| formula | method | D_calc [g/cc] | decomposition energy ΔEd (compound minus competing phases) [meV per atom] | cohesive energy per atom [eV per atom] | density of states at the Fermi level [per eV per atom] |
|---|---|---|---|---|---|
| orthorhombic BaNi2P4 | r2SCAN meta-GGA | 5.12 | -15 | 4.32 | 0.27 |